We ran HSE on Na2TeO4 in Pbcn, no. 60 and found that its theoretical smallest direct gap is 3.94 eV.

We ran r²SCAN on YNiHfN3 in R3m, no. 160 and found that its theoretical smallest direct gap is 0.90 eV.

When AlSi4C4N in P3m1, no. 156 is calculated with HSE, the theoretical smallest direct gap is 3.83 eV.

When LaV3O6 in P6_3, no. 173 is calculated with r2SCAN+U, the theoretical smallest direct gap is 1.16 eV.

When B6Se in R-3m, no. 166 is calculated with HSE, the theoretical smallest direct gap is 2.14 eV.

We ran HSE on Ag4Hg3Sn2Se9 in P1, no. 1 and found that its theoretical smallest direct gap is 1.00 eV and its theoretical band gap with SOC is 0.95 eV.

We ran HSE on Th3SbAs3 in P-4 and found that its theoretical smallest direct gap is 0.49 eV and its theoretical band gap with SOC is 0.16 eV.

When Zn2InPTe2 in Imm2, no. 44 is calculated with HSE, the theoretical smallest direct gap is 1.81 eV.